Simulation summary

crystal; space group; case; method; remark; result
MgPb2SnTe4; C2/m; 3 GPa; TASK; -; calculated E_g^dir 1.275 eV
Au2CaSnSe2Te2; C2; -; r²SCAN; doubtful: the cells may differ in a second way, such as a distortion that only some of them made, so their differences needn't come from the stated change; "crystal density 6.299 g/cm³; lattice parameter a 14.58 Å; length of lattice vector b 5.554 Å; c-axis length 6.948 Å; conventional unit-cell parameter β 115.2 degrees"
CuAl2PS2; I-4m2; -; GGA-PBEsol; doubtful; ε(0) 9.6
Sc4LiCu; Cmmm; -; DFT-LDA; doubtful: a missing or small moment may come from starting with too little spin, or none; net magnetic moment μ 0.00 μ_B/atom